DFT (r2SCAN) run on ScTi₂B₆ (space group P6/mmm, No. 191) finished: phonon-limited in-plane resistivity ρab at 300 K = 6.235 μΩ cm, phonon-limited resistivity along the c axis at 300 K = 7.835 μΩ cm, EPC constant λ = 0.204, 300 K electron mean free path = 21.14 nm
DFT (r2SCAN) run on scheelite-type LaAsO₄, pressure: 1.5 GPa (remark: doubtful: two programs disagree under PBEsol) finished: As-site bond length averaged over the 4 nearest neighbours = 1.693 Å